DFT results

Calculations on the band of the O-H stretch of weakly hydrogen-bonded OH bonded to Ga (one mode per cell) at the reacting site before the step O-H* + TiCl4 → O-TiCl3* + HCl on a-InGaZnO₄ terminated by OH at an areal density of 6.9 nm⁻² (supercell cross-section 1.2 nm²) with GGA-PBEsol (remark: one small patch, and a learned potential made the glass) yield an average interatomic distance in the bonds that stretch of 0.985 Å.